Simulation summary

amorphous Zr0.57Si0.34La0.09O1.955 by r2SCAN with HSE06's shift (remark: a learned potential made the glass) => calculated Tauc-plot optical bandgap 5.49 eV, n(633 nm) 1.933